Formula; Symmetry; Case; Theory; Result
orthorhombic Nb7B6C3(021); Cmmm; Nb-terminated, with Nb and C beneath and, on the other side, Nb-terminated, with B beneath; DFT-r2SCAN; "mean E_surf 3.48 J/m2; directionally averaged mean tensile surface stress f 1.9 N/m"
orthorhombic CsBF4; Pnma; missing F atom (v_F), 4c position, (x, y, z) = (0.4, 0.25, 0.84); DFT-HSE06; "(+/0) level relative to the valence band maximum 7.09 eV; (+/0) level's depth below the conduction band minimum 2.95 eV; (0/-) level relative to the valence band maximum 8.93 eV; (0/-) level's depth below the conduction band minimum 1.11 eV"